DFT results

Crystal & System & Theory & Remark & Result \\
\hline
pair of neutral Ar and Pt atoms in vacuum & b = 0 trajectory on the lowest electronic state found, as a function of relative translational energy & scalar-relativistic Hartree-Fock & not checked against measurements; lacks spin-orbit coupling, which matters here & distance of closest approach at 1 eV 2.340 Å; distance of closest approach at 3 eV 1.954 Å; distance of closest approach at 10 eV 1.632 Å; distance of closest approach at 30 eV 1.371 Å; distance of closest approach at 100 eV 1.085 Å \\
an isolated pair of neutral H and V atoms & lowest electronic state found, head-on collision, by centre-of-mass energy & scalar-relativistic r2SCAN & not checked against measurements; r2SCAN's free V atom has a configuration that isn't the lowest in CCSD(T) & distance of closest approach at 1 eV 1.112 Å; distance of closest approach at 3 eV 1.024 Å; distance of closest approach at 10 eV 0.847 Å; distance of closest approach at 30 eV 0.641 Å; distance of closest approach at 100 eV 0.4355 Å \\
pair of neutral K and La atoms in vacuum & b = 0 trajectory on the lowest electronic state found, as a function of relative translational energy & scalar-relativistic r2SCAN & not checked against measurements; r2SCAN's free La atom has a configuration that isn't the lowest in CCSD(T) & distance of closest approach at 1 eV 2.454 Å; distance of closest approach at 3 eV 2.183 Å; distance of closest approach at 10 eV 1.841 Å; distance of closest approach at 30 eV 1.502 Å; distance of closest approach at 100 eV 1.153 Å \\
pair of neutral Ne and Sb atoms in vacuum & b = 0 trajectory on the lowest electronic state found, as a function of relative translational energy & scalar-relativistic PBE0 & not checked against measurements & distance of closest approach at 1000 eV 0.4999 Å; distance of closest approach at 3000 eV 0.3308 Å \\
an isolated pair of neutral Pd atoms & lowest electronic state found, head-on collision, by centre-of-mass energy & scalar-relativistic PBE0 & not checked against measurements & distance of closest approach at 1000 eV 0.698 Å; distance of closest approach at 3000 eV 0.501 Å \\
an isolated pair of neutral Na and I atoms & lowest electronic state found, head-on collision, by centre-of-mass energy & scalar-relativistic Hartree-Fock & not checked against measurements & distance of closest approach at 1 eV 1.992 Å; distance of closest approach at 3 eV 1.872 Å; distance of closest approach at 10 eV 1.625 Å; distance of closest approach at 30 eV 1.316 Å; distance of closest approach at 100 eV 1.007 Å; distance of closest approach at 300 eV 0.770 Å \\
pair of neutral Al and P atoms in vacuum & b = 0 trajectory on the lowest electronic state found, as a function of relative translational energy & scalar-relativistic LDA & not checked against measurements & distance of closest approach at 1000 eV 0.3899 Å; distance of closest approach at 3000 eV 0.2377 Å \\
pair of neutral Rh and In atoms in vacuum & b = 0 trajectory on the lowest electronic state found, as a function of relative translational energy & scalar-relativistic MP2 & not checked against measurements & distance of closest approach at 1 eV 1.864 Å; distance of closest approach at 3 eV 1.805 Å; distance of closest approach at 10 eV 1.660 Å; distance of closest approach at 30 eV 1.464 Å; distance of closest approach at 100 eV 1.205 Å; distance of closest approach at 300 eV 0.951 Å \\
pair of neutral C and Kr atoms in vacuum & b = 0 trajectory on the lowest electronic state found, as a function of relative translational energy & scalar-relativistic LDA & not checked against measurements & distance of closest approach at 1 eV 1.679 Å; distance of closest approach at 3 eV 1.515 Å; distance of closest approach at 10 eV 1.290 Å; distance of closest approach at 30 eV 1.071 Å; distance of closest approach at 100 eV 0.824 Å; distance of closest approach at 300 eV 0.590 Å \\
pair of neutral Se and Nb atoms in vacuum & b = 0 trajectory on the lowest electronic state found, as a function of relative translational energy & scalar-relativistic r2SCAN & not checked against measurements & distance of closest approach at 1000 eV 0.624 Å; distance of closest approach at 3000 eV 0.448 Å \\
pair of neutral Ge and Cs atoms in vacuum & b = 0 trajectory on the lowest electronic state found, as a function of relative translational energy & scalar-relativistic Hartree-Fock & not checked against measurements & distance of closest approach at 1000 eV 0.668 Å; distance of closest approach at 3000 eV 0.4711 Å \\
pair of neutral He and F atoms in vacuum & b = 0 trajectory on the lowest electronic state found, as a function of relative translational energy & scalar-relativistic MP2 & not checked against measurements & distance of closest approach at 1 eV 1.420 Å; distance of closest approach at 3 eV 1.148 Å; distance of closest approach at 10 eV 0.841 Å; distance of closest approach at 30 eV 0.563 Å; distance of closest approach at 100 eV 0.3811 Å; distance of closest approach at 300 eV 0.2484 Å \\